First-principles data

Formula, Space group, Functional, Result
magnesium ruthenium oxide (MgRuO₄), Pnc2, DFT (r2SCAN), magnetic moment 0.0 μB per atom
NiSb₂F₈, C2/c, r2SCAN+U, elastic constant (C44) 2.3 GPa; elastic constant (C55) 10.1 GPa; elastic constant (C66) 20.9 GPa; elastic constant (C15) 0.6 GPa; elastic constant (C25) -1.9 GPa; elastic constant (C35) 0.3 GPa
edenharterite (TlPbAs₃S₆), -, hybrid DFT (HSE06), calculated least direct gap 2.46 eV; calculated band gap with spin-orbit coupling 2.21 eV; calculated least direct gap with spin-orbit coupling 2.21 eV
strontium silver manganese bromide (SrAg₂MnBr₈), P2/m, r2SCAN+U+rVV10, plasma frequency 1.27 eV; rms Fermi velocity 2.11 ×10⁵ m/s; resistivity times mean free path 69.3 ×10⁻¹⁶ Ω m²; lowest plasma frequency 0.54 eV; highest plasma frequency 1.96 eV; resistivity times mean free path along best axis 31.4 ×10⁻¹⁶ Ω m²
RaY2F8, C2/m, DFT (r2SCAN), hole mass (along b) 13 m_e; hole mass (at 14° from the normal to the bc plane) 18 m_e; hole mass (at 14° from c) 29 m_e
strontium bismuth oxide (Sr₄Bi₂O), I4/mmm, r2SCAN+rVV10, gap slope with pressure -35.2 meV/GPa; calculated gap slope with log volume 1.53 eV; calculated least direct gap slope with log volume 1.42 eV; hydrostatic bulk modulus 43.3 GPa
intermetallic CoAl₃, Cmcm, DFT (r2SCAN), elastic constant (C11) 160 GPa; elastic constant (C12) 90.0 GPa; elastic constant (C13) 76.8 GPa; elastic constant (C22) 285 GPa; elastic constant (C23) 80.7 GPa; elastic constant (C33) 234 GPa
potassium thallium copper chloride (K₂TlCu₂Cl₇), I4/mmm, r2SCAN+rVV10, nearest neighbours (Cu–Cl) 2.39 Å; nearest neighbours (K–Cl) 3.09 Å; nearest neighbours (Tl–Cl) 3.35 Å
potassium zinc chloride (KZn₂Cl₅), P2₁/m, hybrid DFT (HSE06), calculated band gap 5.7 eV
intermetallic Mg₃Ni₂Al, Fd-3m, DFT (r2SCAN), interband ε2 (3 eV) 14; interband ε2 (5 eV) 3.9
rubidium scandium uranium selenide (Rb₃Sc₃USe₈), R-3m, hybrid DFT (HSE06), calculated least direct gap 2.09 eV
BaGeP₂, C2/c, r2SCAN+rVV10, mean Bader charge (Ba) 1.39 e; mean Bader charge (Ge) 0.72 e; mean Bader charge (P) -1.06 e